Computed values

Q: What does LAK on r²SCAN geometries give for the O atom (of those within 4 Å) whose 1s level changes most at an O vacancy holding one H (charge +1) in melt-quenched amorphous InGaZnO4 (quench rate 270 K/ps) (remark: such values missed their lab check; a learned potential made the glass; some sites include a lasting rearrangement of the glass)?
A: The size of the quadrupole coupling C_Q of ¹⁷O (mean over 24 sites) is 3.69 MHz, the size of the quadrupole coupling C_Q of ¹⁷O (lowest of 24 sites) is 0.79 MHz, the size of the quadrupole coupling C_Q of ¹⁷O (highest of 24 sites) is 6.32 MHz, the scatter (1σ) of the size of the quadrupole coupling C_Q of ¹⁷O (over 24 sites) is 1.53 MHz, the size of the quadrupole coupling C_Q of ¹⁷O (mean over the 3 sites where it's bonded to 1 Ga and 2 Zn) is 3.65 MHz and the size of the quadrupole coupling C_Q of ¹⁷O (mean over the 3 sites where it's bonded to 2 In and 1 Ga) is 5.34 MHz.

Task: estimate the DFT (r2SCAN) result for a hydroxyl's O at an O vacancy holding two H (charge +2) in amorphous oxide of In and Ga in the atomic ratio 3:1 (remark: such values missed their lab check; a learned potential made the glass; some sites include a lasting rearrangement of the glass).
Answer: size of the quadrupole coupling C_Q of ¹⁷O (mean over 4 sites) 5.32 MHz, size of the quadrupole coupling C_Q of ¹⁷O (lowest of 4 sites) 4.51 MHz, size of the quadrupole coupling C_Q of ¹⁷O (highest of 4 sites) 6.27 MHz and scatter (1σ) of the size of the quadrupole coupling C_Q of ¹⁷O (over 4 sites) 0.72 MHz

Q: What does LAK on r²SCAN geometries give for a hydroxyl's O at an O vacancy holding two H (charge +2) in amorphous Ga2O3 (remark: such values missed their lab check; a learned potential made the glass)?
A: The size of the quadrupole coupling C_Q of ¹⁷O (mean over 4 sites) is 5.79 MHz, the size of the quadrupole coupling C_Q of ¹⁷O (lowest of 4 sites) is 4.58 MHz, the size of the quadrupole coupling C_Q of ¹⁷O (highest of 4 sites) is 7.72 MHz and the scatter (1σ) of the size of the quadrupole coupling C_Q of ¹⁷O (over 4 sites) is 1.35 MHz.

Task: estimate the LAK on r²SCAN geometries result for a hydroxyl's O at interstitial H (charge -1; with two electrons trapped on metals) in a-In–Ga–Zn–O with cation ratio In:Ga:Zn = 2:2:1 (remark: such values missed their lab check; a learned potential made the glass; some sites may ionize in a larger cell; some sites aren't minima in HSE06; some sites include a lasting rearrangement of the glass; most sites are probably less stable than at charge +1).
Answer: size of the quadrupole coupling C_Q of ¹⁷O (mean over the 5 sites where it's bonded to 2 In and 1 Zn) 5.22 MHz, size of the quadrupole coupling C_Q of ¹⁷O (mean over the 6 sites where it's bonded to 3 In) 5.08 MHz, size of the quadrupole coupling C_Q of ¹⁷O (mean over the 4 sites where it's bonded to 1 In and 1 Ga) 6.15 MHz and size of the quadrupole coupling C_Q of ¹⁷O (mean over the 4 sites where it's bonded to 1 In, 1 Ga and 1 Zn) 5.62 MHz

Task: estimate the DFT (r2SCAN) result for the O atom (of those within 4 Å) whose 1s level changes most at interstitial H (charge -1) in a-In–Ga–Zn–O with cation ratio In:Ga:Zn = 3:2:1 (remark: such values missed their lab check; a learned potential made the glass; some sites aren't minima in HSE06; some sites include a lasting rearrangement of the glass; most sites probably have a lower form).
Answer: size of the quadrupole coupling C_Q of ¹⁷O (mean over 7 sites) 3.98 MHz, size of the quadrupole coupling C_Q of ¹⁷O (lowest of 7 sites) 1.99 MHz, size of the quadrupole coupling C_Q of ¹⁷O (highest of 7 sites) 6.87 MHz and scatter (1σ) of the size of the quadrupole coupling C_Q of ¹⁷O (over 7 sites) 1.76 MHz

Task: estimate the DFT (r2SCAN) result for the O atom (of those within 4 Å) whose 1s level changes most at an O vacancy holding two H (charge 0) in amorphous In-Ga-Zn oxide (In:Ga:Zn = 5:1:3) (remark: such values missed their lab check; a learned potential made the glass; some sites include a lasting rearrangement of the glass).
Answer: size of the quadrupole coupling C_Q of ¹⁷O (mean over 4 sites) 2.93 MHz, size of the quadrupole coupling C_Q of ¹⁷O (lowest of 4 sites) 1.80 MHz, size of the quadrupole coupling C_Q of ¹⁷O (highest of 4 sites) 4.71 MHz and scatter (1σ) of the size of the quadrupole coupling C_Q of ¹⁷O (over 4 sites) 1.36 MHz

Q: What does HSE06 on r²SCAN geometries give for the O atom (of those within 4 Å) whose 1s level changes most at an O vacancy holding two H (charge 0) in amorphous In-Ga-Zn oxide (In:Ga:Zn = 4:1:1) (remark: such values missed their lab check; a learned potential made the glass; some sites include a lasting rearrangement of the glass)?
A: The size of the quadrupole coupling C_Q of ¹⁷O (mean over 4 sites) is 3.98 MHz, the size of the quadrupole coupling C_Q of ¹⁷O (lowest of 4 sites) is 2.90 MHz, the size of the quadrupole coupling C_Q of ¹⁷O (highest of 4 sites) is 4.74 MHz and the scatter (1σ) of the size of the quadrupole coupling C_Q of ¹⁷O (over 4 sites) is 0.86 MHz.

Task: estimate the HSE06 on r²SCAN geometries result for a hydroxyl's O at interstitial H (charge +1) in a-In–Ga–Zn–O with cation ratio In:Ga:Zn = 2:1:3 (remark: such values missed their lab check; a learned potential made the glass; some sites include a lasting rearrangement of the glass).
Answer: size of the quadrupole coupling C_Q of ¹⁷O (mean over 8 sites) 4.83 MHz, size of the quadrupole coupling C_Q of ¹⁷O (lowest of 8 sites) 2.97 MHz, size of the quadrupole coupling C_Q of ¹⁷O (highest of 8 sites) 6.25 MHz and scatter (1σ) of the size of the quadrupole coupling C_Q of ¹⁷O (over 8 sites) 1.04 MHz

Task: estimate the HSE06 on r²SCAN geometries result for a hydroxyl's O at interstitial H (charge -1; with two electrons trapped on metals) in amorphous In-Ga-Zn oxide (In:Ga:Zn = 2:1:1) (remark: such values missed their lab check; a learned potential made the glass; most sites may ionize in a larger cell; some sites aren't minima in HSE06; most sites include a lasting rearrangement of the glass; most sites are probably less stable than at charge +1).
Answer: size of the quadrupole coupling C_Q of ¹⁷O (mean over 27 sites) 5.30 MHz, size of the quadrupole coupling C_Q of ¹⁷O (lowest of 27 sites) 2.08 MHz, size of the quadrupole coupling C_Q of ¹⁷O (highest of 27 sites) 7.15 MHz, scatter (1σ) of the size of the quadrupole coupling C_Q of ¹⁷O (over 27 sites) 1.15 MHz, size of the quadrupole coupling C_Q of ¹⁷O (mean over the 5 sites where it's bonded to 2 In and 1 Zn) 5.59 MHz and size of the quadrupole coupling C_Q of ¹⁷O (mean over the 6 sites where it's bonded to 3 In) 5.05 MHz

Task: estimate the DFT (r2SCAN) result for the O atom (of those within 4 Å) whose 1s level changes most at an O vacancy holding one H (charge +1) in a-In–Ga–Zn–O with cation ratio In:Ga:Zn = 2:1:2 (remark: such values missed their lab check; a learned potential made the glass; some sites include a lasting rearrangement of the glass).
Answer: size of the quadrupole coupling C_Q of ¹⁷O (mean over 12 sites) 3.10 MHz, size of the quadrupole coupling C_Q of ¹⁷O (lowest of 12 sites) 1.54 MHz, size of the quadrupole coupling C_Q of ¹⁷O (highest of 12 sites) 5.92 MHz and scatter (1σ) of the size of the quadrupole coupling C_Q of ¹⁷O (over 12 sites) 1.28 MHz

Q: What does LAK on r²SCAN geometries give for the O atom (of those within 4 Å) whose 1s level changes most at an O vacancy (charge +2) in a-In–Ga–Zn–O with cation ratio In:Ga:Zn = 3:1:2 (remark: such values missed their lab check; a learned potential made the glass; some sites include a lasting rearrangement of the glass)?
A: The size of the quadrupole coupling C_Q of ¹⁷O (mean over the 3 sites where it's bonded to 3 In) is 4.75 MHz and the size of the quadrupole coupling C_Q of ¹⁷O (mean over the 3 sites where it's bonded to 1 In, 1 Ga and 1 Zn) is 3.33 MHz.

Q: What does LAK on r²SCAN geometries give for the O atom (of those within 4 Å) whose 1s level changes most at an O vacancy (charge 0) in amorphous In-Ga-Zn oxide (In:Ga:Zn = 1:1:2) (remark: such values missed their lab check; a learned potential made the glass; some sites may ionize in a larger cell; some sites aren't minima in HSE06; some sites include a lasting rearrangement of the glass)?
A: The size of the quadrupole coupling C_Q of ¹⁷O (mean over 21 sites) is 2.69 MHz, the size of the quadrupole coupling C_Q of ¹⁷O (lowest of 21 sites) is 0.88 MHz, the size of the quadrupole coupling C_Q of ¹⁷O (highest of 21 sites) is 5.21 MHz, the scatter (1σ) of the size of the quadrupole coupling C_Q of ¹⁷O (over 21 sites) is 1.08 MHz, the size of the quadrupole coupling C_Q of ¹⁷O (mean over the 4 sites where it's bonded to 1 In, 1 Ga and 2 Zn) is 2.65 MHz and the size of the quadrupole coupling C_Q of ¹⁷O (mean over the 3 sites where it's bonded to 1 In and 3 Zn) is 1.32 MHz.

Task: estimate the LAK on r²SCAN geometries result for a hydroxyl's O at interstitial H (charge -1; with two electrons trapped on metals) in amorphous oxide of Ga and Zn in the atomic ratio 1:1 (remark: such values missed their lab check; a learned potential made the glass; some sites may ionize in a larger cell; most sites include a lasting rearrangement of the glass; most sites are probably less stable than at charge +1).
Answer: size of the quadrupole coupling C_Q of ¹⁷O (mean over 8 sites) 6.16 MHz, size of the quadrupole coupling C_Q of ¹⁷O (lowest of 8 sites) 4.43 MHz, size of the quadrupole coupling C_Q of ¹⁷O (highest of 8 sites) 6.97 MHz and scatter (1σ) of the size of the quadrupole coupling C_Q of ¹⁷O (over 8 sites) 0.91 MHz

Q: What does DFT (r2SCAN) give for the O atom (of those within 4 Å) whose 1s level changes most at an O vacancy (charge 0) in a-In–Ga–Zn–O with cation ratio In:Ga:Zn = 5:1:6 (remark: such values missed their lab check; a learned potential made the glass; some sites may ionize in a larger cell; some sites include a lasting rearrangement of the glass)?
A: The size of the quadrupole coupling C_Q of ¹⁷O (mean over 15 sites) is 3.01 MHz, the size of the quadrupole coupling C_Q of ¹⁷O (lowest of 15 sites) is 1.00 MHz, the size of the quadrupole coupling C_Q of ¹⁷O (highest of 15 sites) is 5.57 MHz and the scatter (1σ) of the size of the quadrupole coupling C_Q of ¹⁷O (over 15 sites) is 1.28 MHz.

Task: estimate the DFT (r2SCAN) result for the O atom (of those within 4 Å) whose 1s level changes most at an O vacancy (charge +2) in a-In–Ga–Zn–O with cation ratio In:Ga:Zn = 2:3:1 (remark: such values missed their lab check; a learned potential made the glass; some sites include a lasting rearrangement of the glass).
Answer: size of the quadrupole coupling C_Q of ¹⁷O (mean over 7 sites) 4.26 MHz, size of the quadrupole coupling C_Q of ¹⁷O (lowest of 7 sites) 2.95 MHz, size of the quadrupole coupling C_Q of ¹⁷O (highest of 7 sites) 5.51 MHz and scatter (1σ) of the size of the quadrupole coupling C_Q of ¹⁷O (over 7 sites) 0.99 MHz

Task: estimate the DFT (r2SCAN) result for a hydroxyl's O at interstitial H (charge -1; with two electrons trapped on metals) in a-In–Ga–Zn–O with cation ratio In:Ga:Zn = 1:3:2 (remark: such values missed their lab check; a learned potential made the glass; some sites may ionize in a larger cell; some sites include a lasting rearrangement of the glass; most sites are probably less stable than at charge +1).
Answer: size of the quadrupole coupling C_Q of ¹⁷O (mean over 21 sites) 5.74 MHz, size of the quadrupole coupling C_Q of ¹⁷O (lowest of 21 sites) 2.14 MHz, size of the quadrupole coupling C_Q of ¹⁷O (highest of 21 sites) 7.16 MHz, scatter (1σ) of the size of the quadrupole coupling C_Q of ¹⁷O (over 21 sites) 1.22 MHz, size of the quadrupole coupling C_Q of ¹⁷O (mean over the 7 sites where it's bonded to 1 Ga and 1 Zn) 6.27 MHz and size of the quadrupole coupling C_Q of ¹⁷O (mean over the 3 sites where it's bonded to 1 In, 1 Ga and 1 Zn) 4.46 MHz

Q: What does LAK on r²SCAN geometries give for a hydroxyl's O at interstitial H (charge +1) in amorphous oxide of In and Zn in the atomic ratio 1:1 (remark: such values missed their lab check; a learned potential made the glass; some sites aren't minima in HSE06; most sites include a lasting rearrangement of the glass)?
A: The size of the quadrupole coupling C_Q of ¹⁷O (mean over the 3 sites where it's bonded to 1 In and 2 Zn) is 5.91 MHz and the size of the quadrupole coupling C_Q of ¹⁷O (mean over the 3 sites where it's bonded to 3 Zn) is 4.02 MHz.

Task: estimate the HSE06 on r²SCAN geometries result for the O atom (of those within 4 Å) whose 1s level changes most at an O vacancy (charge 0) in amorphous In-Zn oxide (In:Zn = 1:3) (remark: such values missed their lab check; a learned potential made the glass; most sites may ionize in a larger cell; some sites aren't minima in HSE06; some sites include a lasting rearrangement of the glass).
Answer: size of the quadrupole coupling C_Q of ¹⁷O (mean over 16 sites) 2.60 MHz, size of the quadrupole coupling C_Q of ¹⁷O (lowest of 16 sites) 1.00 MHz, size of the quadrupole coupling C_Q of ¹⁷O (highest of 16 sites) 4.41 MHz, scatter (1σ) of the size of the quadrupole coupling C_Q of ¹⁷O (over 16 sites) 0.84 MHz, size of the quadrupole coupling C_Q of ¹⁷O (mean over the 3 sites where it's bonded to 3 In and 1 Zn) 2.59 MHz and size of the quadrupole coupling C_Q of ¹⁷O (mean over the 8 sites where it's bonded to 1 In and 3 Zn) 2.48 MHz

Task: estimate the HSE06 on r²SCAN geometries result for the O atom (of those within 4 Å) whose 1s level changes most at an O vacancy holding one H (charge -1; with two electrons trapped on metals) in a-In–Ga–Zn–O with cation ratio In:Ga:Zn = 1:4:1 (remark: such values missed their lab check; a learned potential made the glass; some sites may ionize in a larger cell; some sites include a lasting rearrangement of the glass; most sites are probably less stable than at charge +1).
Answer: size of the quadrupole coupling C_Q of ¹⁷O (mean over 6 sites) 5.21 MHz, size of the quadrupole coupling C_Q of ¹⁷O (lowest of 6 sites) 2.91 MHz, size of the quadrupole coupling C_Q of ¹⁷O (highest of 6 sites) 7.01 MHz and scatter (1σ) of the size of the quadrupole coupling C_Q of ¹⁷O (over 6 sites) 1.45 MHz

Q: What does HSE06 on r²SCAN geometries give for the O atom (of those within 4 Å) whose 1s level changes most at an O vacancy (charge 0) in a-In–Ga–Zn–O with cation ratio In:Ga:Zn = 10:1:1 (remark: such values missed their lab check; a learned potential made the glass; most sites may ionize in a larger cell; some sites include a lasting rearrangement of the glass)?
A: The size of the quadrupole coupling C_Q of ¹⁷O (mean over 14 sites) is 3.30 MHz, the size of the quadrupole coupling C_Q of ¹⁷O (lowest of 14 sites) is 1.13 MHz, the size of the quadrupole coupling C_Q of ¹⁷O (highest of 14 sites) is 6.25 MHz, the scatter (1σ) of the size of the quadrupole coupling C_Q of ¹⁷O (over 14 sites) is 1.68 MHz, the size of the quadrupole coupling C_Q of ¹⁷O (mean over the 3 sites where it's bonded to 2 In and 1 Ga) is 4.87 MHz and the size of the quadrupole coupling C_Q of ¹⁷O (mean over the 5 sites where it's bonded to 4 In) is 2.27 MHz.

Q: What does LAK on r²SCAN geometries give for the O atom (of those within 4 Å) whose 1s level changes most at an O vacancy (charge +2) in a-In–Ga–Zn–O with cation ratio In:Ga:Zn = 1:3:6 (remark: such values missed their lab check; a learned potential made the glass; some sites aren't minima in HSE06; some sites include a lasting rearrangement of the glass)?
A: The size of the quadrupole coupling C_Q of ¹⁷O (mean over 17 sites) is 3.58 MHz, the size of the quadrupole coupling C_Q of ¹⁷O (lowest of 17 sites) is 1.48 MHz, the size of the quadrupole coupling C_Q of ¹⁷O (highest of 17 sites) is 5.88 MHz, the scatter (1σ) of the size of the quadrupole coupling C_Q of ¹⁷O (over 17 sites) is 1.25 MHz, the size of the quadrupole coupling C_Q of ¹⁷O (mean over the 3 sites where it's bonded to 2 Ga and 1 Zn) is 4.59 MHz and the size of the quadrupole coupling C_Q of ¹⁷O (mean over the 3 sites where it's bonded to 1 In, 1 Ga and 1 Zn) is 4.66 MHz.

Task: estimate the LAK on r²SCAN geometries result for the O atom (of those within 4 Å) whose 1s level changes most at an O vacancy (charge +2) in amorphous oxide of Ga and Zn in the atomic ratio 2:1 (remark: such values missed their lab check; a learned potential made the glass; some sites include a lasting rearrangement of the glass).
Answer: size of the quadrupole coupling C_Q of ¹⁷O (mean over 6 sites) 4.45 MHz, size of the quadrupole coupling C_Q of ¹⁷O (lowest of 6 sites) 3.06 MHz, size of the quadrupole coupling C_Q of ¹⁷O (highest of 6 sites) 5.60 MHz and scatter (1σ) of the size of the quadrupole coupling C_Q of ¹⁷O (over 6 sites) 1.06 MHz

Q: What does HSE06 on r²SCAN geometries give for the O atom (of those within 4 Å) whose 1s level changes most at interstitial H (charge -1) in a-In–Ga–Zn–O with cation ratio In:Ga:Zn = 1:1:4 (remark: such values missed their lab check; a learned potential made the glass; some sites include a lasting rearrangement of the glass; most sites probably have a lower form)?
A: The size of the quadrupole coupling C_Q of ¹⁷O (mean over 16 sites) is 3.71 MHz, the size of the quadrupole coupling C_Q of ¹⁷O (lowest of 16 sites) is 0.96 MHz, the size of the quadrupole coupling C_Q of ¹⁷O (highest of 16 sites) is 4.89 MHz, the scatter (1σ) of the size of the quadrupole coupling C_Q of ¹⁷O (over 16 sites) is 1.13 MHz, the size of the quadrupole coupling C_Q of ¹⁷O (mean over the 3 sites where it's bonded to 1 In and 2 Zn) is 3.96 MHz and the size of the quadrupole coupling C_Q of ¹⁷O (mean over the 3 sites where it's bonded to 1 In and 3 Zn) is 3.43 MHz.

Q: What does HSE06 on r²SCAN geometries give for the O atom (of those within 4 Å) whose 1s level changes most at an O vacancy (charge 0) in amorphous oxide of In and Ga in the atomic ratio 2:1 (remark: such values missed their lab check; a learned potential made the glass; some sites may ionize in a larger cell; some sites include a lasting rearrangement of the glass)?
A: The size of the quadrupole coupling C_Q of ¹⁷O (mean over 6 sites) is 4.40 MHz, the size of the quadrupole coupling C_Q of ¹⁷O (lowest of 6 sites) is 2.30 MHz, the size of the quadrupole coupling C_Q of ¹⁷O (highest of 6 sites) is 5.64 MHz and the scatter (1σ) of the size of the quadrupole coupling C_Q of ¹⁷O (over 6 sites) is 1.22 MHz.